DFT results

rupture of the Si–O bond of Si(OH)F$_2$-OSiH$_3$ (a molecular model of SiO$_2$) on attack by acetic acid in water, 3 additional explicit water molecules, 1 M etchant, associative pathway, not the lowest path found by ωB97M-V/C-PCM//B3LYP-D4 (remark: this method missed its lab check) -> Gibbs energy barrier at 25 °C (largest rise from the reactants or any minimum reached first) 86.8 kJ/mol
the aqueous cleavage of the Ge-Si bond of Ge(SiH3)(OH)2-SiH3 (a cluster model of SiGe) by F⁻, 2 further explicit waters, etchant at 1 mol/L, associative path by DLPNO-CCSD(T)/CBS//B3LYP-D4 plus ωB97M-V/SMD solvation (remark: this method missed its lab check; ωB97M-V's barriers for Ge and SiGe are far above those from measured etch rates) -> Gibbs energy barrier at 25 °C (largest rise from the reactants or any minimum reached first) 115.0 kJ/mol, log10 of the Eyring rate per bond in s⁻¹ (25 °C, 1 mol/L of etchant) -7.4
aqueous cleavage of the Si-F bond of Si(OSiH3)3-F (a cluster model of fluorinated SiO2) by water (helped by NH4⁺), plus 3 explicit H2O, etchant conc. 1 M, proceeding associatively by r²SCAN-D4/SMD//B3LYP-D4 (remark: this method missed its lab check) -> Gibbs energy barrier at 25 °C (largest rise from the reactants or any minimum reached first) 73.9 kJ/mol, log10 of the Eyring rate per bond in s⁻¹ (25 °C, 1 mol/L of etchant) -0.2
Si–N bond cleavage by aqueous OH⁻ in the silicon nitride cluster model Si(NH$_2$)$_3$-NHSiH$_3$, plus 3 explicit H2O, etchant conc. 1 M, proceeding associatively by DLPNO-CCSD(T)/CBS//B3LYP-D4 plus ωB97M-V/SMD solvation (remark: this method missed its lab check; ωB97M-V's Si-N barriers are far below those from measured etch rates) -> Gibbs energy barrier at 25 °C (largest rise from the reactants or any minimum reached first) 69.2 kJ/mol, log10 of the Eyring rate per bond in s⁻¹ (25 °C, 1 mol/L of etchant) 0.7
H$_3$O⁺-promoted hydrolysis of the Si–N bond of the Si3N4 model cluster Si(NH$_2$)$_3$-NHSiF$_3$ in water, plus 3 explicit H2O, etchant conc. 1 M, proceeding associatively by ωB97M-V/C-PCM//B3LYP-D4 (remark: this method missed its lab check; probably overstates the barrier, as another protonated group would leave first; ωB97M-V's Si-N barriers are far below those from measured etch rates) -> Gibbs energy barrier at 25 °C (largest rise from the reactants or any minimum reached first) 108.2 kJ/mol, log10 of the Eyring rate per bond in s⁻¹ (25 °C, 1 mol/L of etchant) -6.2
Ge-Ge bond oxidation by aqueous peracetic acid (Ge cluster model Ge(GeH$_3$)$_2$(OH)-GeH$_3$), oxidation by a one-step mechanism, 1 mol dm⁻³ etchant, 3 explicit water molecules added by r²SCAN-D4/SMD//B3LYP-D4 (remark: this method missed its lab check; B3LYP-D4 and ωB97M-V disagree, so the saddle may be misplaced; ωB97M-V's barriers for Ge and SiGe are far above those from measured etch rates) -> Gibbs energy barrier at 25 °C (largest rise from the reactants or any minimum reached first) 73.9 kJ/mol, log10 of the Eyring rate per bond in s⁻¹ (25 °C, 1 mol/L of etchant) -0.1
hydrolysis of the Ga–As bond in the GaAs cluster model Ga(OH)$_2$(H$_2$O)-AsH$_2$ by H2O in aqueous solution, 2 extra explicit H2O, pure water, hydrolysis reaction by PBE0-D3(BJ)/SMD//B3LYP-D4 (remark: this method missed its lab check; the metal has fewer neighbors than in many solids, so may react far more easily than its film; the metal may hold too few waters; ωB97M-V's barriers on metals are below measured ones) -> Gibbs energy barrier at 25 °C (largest rise from the reactants or any minimum reached first) 69.3 kJ/mol, log10 of the Eyring rate per bond in s⁻¹ (25 °C, in pure water) 0.6
the aqueous cleavage of the Ge-Si bond of GeH2(SiH3)-SiH3 (a cluster model of SiGe) by HF, 3 further explicit waters, etchant at 1 mol/L, direct path with no adduct by LC-ωPBE-D3(BJ)/SMD//B3LYP-D4 (remark: this method missed its lab check; ωB97M-V's barriers for Ge and SiGe are far above those from measured etch rates) -> Gibbs energy barrier at 25 °C (largest rise from the reactants or any minimum reached first) 180.8 kJ/mol, log10 of the Eyring rate per bond in s⁻¹ (25 °C, 1 mol/L of etchant) -18.9
HF attack on cluster-modeled low-k organosilicate (Si(OH)$_2$F-CH$_3$) in water with Si-C bond rupture, 3 additional explicit water molecules, 1 M etchant, associative pathway, not the lowest path found by r²SCAN-D4/SMD//B3LYP-D4 (remark: this method missed its lab check) -> Gibbs energy barrier at 25 °C (largest rise from the reactants or any minimum reached first) 135.3 kJ/mol
aqueous cleavage of the Si-O bond of Si(CH3)3-OSi(OH)3 (a cluster model of a silylated oxide or low-k film) by water (helped by H2PO4⁻), reactants plus 3 explicit H2O, etchant conc. 1 M, direct non-adduct route by LC-ωPBE-D3(BJ)/SMD//B3LYP-D4 (remark: this method missed its lab check) -> Gibbs energy barrier at 25 °C (largest rise from the reactants or any minimum reached first) 106.3 kJ/mol, log10 of the Eyring rate per bond in s⁻¹ (25 °C, 1 mol/L of etchant) -5.8
Ge-H cleavage reaction between the OH⁻ anion and SiGe in aqueous media (cluster model: GeH(SiH$_3$)(OH)-H), plus 3 explicit H2O, etchant conc. 1 M, proceeding associatively by LC-ωPBE-D3(BJ)/SMD//B3LYP-D4 (remark: this method missed its lab check; rough, as its top isn't a saddle; ωB97M-V's barriers for Ge and SiGe are far above those from measured etch rates) -> Gibbs energy barrier at 25 °C (largest rise from the reactants or any minimum reached first) 108.8 kJ/mol, log10 of the Eyring rate per bond in s⁻¹ (25 °C, 1 mol/L of etchant) -6.3
aqueous-phase Si–O bond-breaking reaction between HF and Si(OH)$_3$-OH, no further explicit waters, etchant at 1 mol/L, an alternative to the lowest path found, associative path by LC-ωPBE-D3(BJ)/SMD//B3LYP-D4 (remark: this method missed its lab check) -> Gibbs energy barrier at 25 °C (largest rise from the reactants or any minimum reached first) 97.2 kJ/mol
aqueous cleavage of the Si-O bond of SiH2(SiH3)-OH (a cluster model of silicon) by HF2⁻, plus 3 explicit H2O, etchant conc. 1 M, proceeding associatively by PBE0-D3(BJ)/SMD//B3LYP-D4 (remark: this method missed its lab check) -> Gibbs energy barrier at 25 °C (largest rise from the reactants or any minimum reached first) 58.0 kJ/mol, log10 of the Eyring rate per bond in s⁻¹ (25 °C, 1 mol/L of etchant) 2.6
the aqueous cleavage of the Ti-O bond of Ti(OH)2F-OTi(OH)3 (a cluster model of TiO2) by HF2⁻, 3 further explicit waters, etchant at 1 mol/L, a path on which the metal first binds the new group by PBE0-D3(BJ)/SMD//B3LYP-D4 (remark: this method missed its lab check; the metal has fewer neighbors than in many solids, so may react far more easily than its film; the metal may hold too few waters; ωB97M-V's barriers on metals are below measured ones; forms with a further bridge, which can be much lower, were left out) -> Gibbs energy barrier at 25 °C (largest rise from the reactants or any minimum reached first) 55.3 kJ/mol, log10 of the Eyring rate per bond in s⁻¹ (25 °C, 1 mol/L of etchant) 3.1
aqueous cleavage of the Si-N bond of SiF2-NH in the ring SiF2NH(SiH2NH)2 (a cluster model of silicon nitride) by F⁻, 3 additional explicit water molecules, 1 M etchant, associative pathway, not the lowest path found by r²SCAN-D4/SMD//B3LYP-D4 (remark: this method missed its lab check; ωB97M-V's Si-N barriers are far below those from measured etch rates) -> Gibbs energy barrier at 25 °C (largest rise from the reactants or any minimum reached first) 70.5 kJ/mol
aqueous cleavage of the Si-Si bond of SiH(OSiH3)2-SiH3 (a cluster model of silicon's native oxide) by HF, plus 3 explicit H2O, etchant conc. 1 M, proceeding associatively by r²SCAN-D4/SMD//B3LYP-D4 (remark: this method missed its lab check) -> Gibbs energy barrier at 25 °C (largest rise from the reactants or any minimum reached first) 83.9 kJ/mol, log10 of the Eyring rate per bond in s⁻¹ (25 °C, 1 mol/L of etchant) -1.9
Si–Si bond scission by H$_2$F$_3$⁻ in water for the silicon model cluster Si(OH)$_3$–SiH$_3$, plus 3 explicit H2O, etchant conc. 1 M, proceeding associatively by r²SCAN-D4/SMD//B3LYP-D4 (remark: this method missed its lab check) -> Gibbs energy barrier at 25 °C (largest rise from the reactants or any minimum reached first) 47.8 kJ/mol, log10 of the Eyring rate per bond in s⁻¹ (25 °C, 1 mol/L of etchant) 4.4
solution-phase oxidation by HO$_2$⁻ of the Ge–Si linkage in Ge(SiH$_3$)$_2$(OH)–SiH$_3$ (a cluster mimicking SiGe, with water as solvent), pathway other than the lowest located, oxidation via two or more elementary steps, 3 additional waters treated explicitly, 1 molar etchant by ωB97M-V/C-PCM//B3LYP-D4 (remark: this method missed its lab check; ωB97M-V's barriers for Ge and SiGe are far above those from measured etch rates) -> Gibbs energy barrier at 25 °C (largest rise from the reactants or any minimum reached first) 25.8 kJ/mol
Si–N bond cleavage by aqueous HF$_2$⁻ in the silicon nitride cluster model Si(NH$_2$)$_2$F-NHSiH$_3$, plus 2 explicit H2O, etchant conc. 1 M, proceeding associatively by LC-ωPBE-D3(BJ)/SMD//B3LYP-D4 (remark: this method missed its lab check; probably overstates the barrier, as another protonated group would leave first; ωB97M-V's Si-N barriers are far below those from measured etch rates) -> Gibbs energy barrier at 25 °C (largest rise from the reactants or any minimum reached first) 61.8 kJ/mol, log10 of the Eyring rate per bond in s⁻¹ (25 °C, 1 mol/L of etchant) 2.0
solution-phase oxidation by HO$_2$⁻ of the Ga–As linkage in Ga(OH)$_2$(H$_2$O)–AsH$_2$ (a cluster mimicking GaAs, with water as solvent), 3 more waters included explicitly, 1 mol dm⁻³ etchant, oxidation proceeds stepwise by PBE0-D3(BJ)/SMD//B3LYP-D4 (remark: this method missed its lab check; leaves out a competing branch in which the oxidant splits; B3LYP-D4 and ωB97M-V disagree, so the saddle may be misplaced; the metal has fewer neighbors than in many solids, so may react far more easily than its film; the metal may hold too few waters; ωB97M-V's barriers on metals are below measured ones) -> Gibbs energy barrier at 25 °C (largest rise from the reactants or any minimum reached first) 80.5 kJ/mol, log10 of the Eyring rate per bond in s⁻¹ (25 °C, 1 mol/L of etchant) -1.3
the aqueous cleavage of the Ge-Ge bond of Ge(GeH3)(OH)2-GeH3 (a cluster model of germanium) by HF2⁻ with NH4⁺, 3 further explicit waters, etchant at 1 mol/L, its parts already together, an alternative to the lowest path found, associative path by ωB97M-V/SMD//B3LYP-D4 (remark: this method missed its lab check; ωB97M-V's barriers for Ge and SiGe are far above those from measured etch rates) -> Gibbs energy barrier at 25 °C (largest rise from the reactants or any minimum reached first) 125.8 kJ/mol
the aqueous cleavage of the Si-Si bond of Si(OH)2-Si on an edge of a ten-atom cage cut from silicon and capped with H, as on a (100) face (a cluster model of silicon) by water, 3 further explicit waters, in pure water, an alternative to the lowest path found, direct path with no adduct by LC-ωPBE-D3(BJ)/SMD//B3LYP-D4 (remark: this method missed its lab check) -> Gibbs energy barrier at 25 °C (largest rise from the reactants or any minimum reached first) 93.8 kJ/mol
cleavage by H$_3$PO$_4$ in water of the Si–N bond of a corner Si(NH$_2$)-NH unit in the silicon nitride cage cluster Si$_4$(NH)$_6$ with its remaining corners capped by H, 3 additional explicit water molecules, 1 M etchant, associative pathway, not the lowest path found by PBE0-D3(BJ)/SMD//B3LYP-D4 (remark: this method missed its lab check; ωB97M-V's Si-N barriers are far below those from measured etch rates) -> Gibbs energy barrier at 25 °C (largest rise from the reactants or any minimum reached first) 26.5 kJ/mol
oxidation of the Ge–Ge bond in the germanium cluster model Ge(GeH$_3$)F$_2$–GeH$_3$ by HO$_2$⁻ in aqueous solution, 3 more waters included explicitly, 1 mol dm⁻³ etchant, oxidation proceeds stepwise by ωB97M-V/SMD//B3LYP-D4 (remark: this method missed its lab check; probably too high, as this functional overestimates saddles with a long O-O bond; ωB97M-V's barriers for Ge and SiGe are far above those from measured etch rates) -> Gibbs energy barrier at 25 °C (largest rise from the reactants or any minimum reached first, even off the path) 87.3 kJ/mol, log10 of the Eyring rate per bond in s⁻¹ (25 °C, 1 mol/L of etchant) -2.5, log10 of the second-order Eyring rate constant per bond in L mol⁻¹ s⁻¹ (25 °C, dilute limit) 2.8
the aqueous oxidation of the Si-Si bond of SiH2(OH)-SiH2CH3 (a cluster model of carbon-doped silicon) by peracetic acid, 3 further explicit waters, etchant at 1 mol/L, multistep oxidation by LC-ωPBE-D3(BJ)/SMD//B3LYP-D4 (remark: this method missed its lab check) -> Gibbs energy barrier at 25 °C (largest rise from the reactants or any minimum reached first) 95.0 kJ/mol, log10 of the Eyring rate per bond in s⁻¹ (25 °C, 1 mol/L of etchant) -3.9
H$_3$O⁺-assisted Si–O scission of Si(NHSiH$_3$)(OSiH$_3$)(OH)-OSiH$_3$ (SiON cluster model) by HF in water, associative mechanism, not the lowest pathway located, 3 additional explicit waters, preformed etchant complex at 1 mol/L by ωB97M-V/C-PCM//B3LYP-D4 (remark: this method missed its lab check) -> Gibbs energy barrier at 25 °C (largest rise from the reactants or any minimum reached first) 45.7 kJ/mol
aqueous Si-N scission with HF$_2$⁻ as the etching species (Si(CH$_2$SiH$_3$)(OH)$_2$-NHSiH$_3$ cluster for SiCN), plus 3 explicit H2O, etchant conc. 1 M, proceeding associatively by PBE0-D3(BJ)/SMD//B3LYP-D4 (remark: this method missed its lab check; ωB97M-V's Si-N barriers are far below those from measured etch rates) -> Gibbs energy barrier at 25 °C (largest rise from the reactants or any minimum reached first) 68.9 kJ/mol, log10 of the Eyring rate per bond in s⁻¹ (25 °C, 1 mol/L of etchant) 0.7
aqueous oxidation of the Si-Si bond of SiH3-SiH3 (a cluster model of silicon) by H2O2, pathway other than the lowest located, oxidation via two or more elementary steps, 3 additional waters treated explicitly, 1 molar etchant by PBE0-D3(BJ)/SMD//B3LYP-D4 (remark: this method missed its lab check) -> Gibbs energy barrier at 25 °C (largest rise from the reactants or any minimum reached first) 123.3 kJ/mol
aqueous cleavage of the Si-Si bond of SiF-Si under the dimer of a nine-atom cage cut from Si(100) and capped with H (a cluster model of silicon) by water, extra explicit H2O: 3, medium: pure water, mechanism: direct with no adduct by ωB97M-V/C-PCM//B3LYP-D4 (remark: this method missed its lab check; a structure keeps a stray imaginary mode; the vibrations don't confirm a saddle; a lower path may exist) -> Gibbs energy barrier at 25 °C (largest rise from the reactants or any minimum reached first) 109.5 kJ/mol, log10 of the Eyring rate per bond in s⁻¹ (25 °C, in pure water) -6.4
the aqueous oxidation of the Si-H bond of SiH(GeH3)2-H (a cluster model of SiGe) by H2O2, 3 further explicit waters, etchant at 1 mol/L, multistep oxidation by ωB97M-V/C-PCM//B3LYP-D4 (remark: this method missed its lab check) -> Gibbs energy barrier at 25 °C (largest rise from the reactants or any minimum reached first) 146.8 kJ/mol, log10 of the Eyring rate per bond in s⁻¹ (25 °C, 1 mol/L of etchant) -12.9
aqueous cleavage of the Si-Si bond of SiH3-SiH3 (a cluster model of silicon) by HF with HCl, 1 M pre-complexed etchant, +3 explicit H2O, direct reaction, no adduct formed by DLPNO-CCSD(T)/CBS//B3LYP-D4 plus ωB97M-V/SMD solvation (remark: this method missed its lab check) -> Gibbs energy barrier at 25 °C (largest rise from the reactants or any minimum reached first) 118.5 kJ/mol, log10 of the Eyring rate per bond in s⁻¹ (25 °C, 1 mol/L of preassociated etchant) -8.0
aqueous-phase attack of the OH⁻ ion that cleaves the Si–N bond of SiF₃-NHSi(OH)₃ (a cluster representing silicon nitride), plus 3 explicit H2O, etchant conc. 1 M, proceeding associatively by ωB97M-V/SMD//B3LYP-D4 (remark: this method missed its lab check; ωB97M-V's Si-N barriers are far below those from measured etch rates) -> Gibbs energy barrier at 25 °C (largest rise from the reactants or any minimum reached first) 65.8 kJ/mol, log10 of the Eyring rate per bond in s⁻¹ (25 °C, 1 mol/L of etchant) 1.3